HgAg2GeTe2S2 (C2) by PBE0 (remark: doubtful: it includes the strain energy of another functional's geometry) => E_mix (ref. Ag2HgGeTe4 and Ag2HgGeS4, both I-4) 27.80 meV atom⁻¹
HgAg2GeTe3S (P1) by PBE0 (remark: doubtful: it includes the strain energy of another functional's geometry) => E_mix (ref. Ag2HgGeTe4 and Ag2HgGeS4, both I-4) 16.82 meV atom⁻¹